Computed values

| Formula | Symmetry | Functional | Remark | Energy relative to the P63/mmc order [meV/atom] |
|---|---|---|---|---|
| TiMoN2 | P-3m1 | PBEsol | doubtful: it includes the strain energy of another functional's geometry | 8.526 |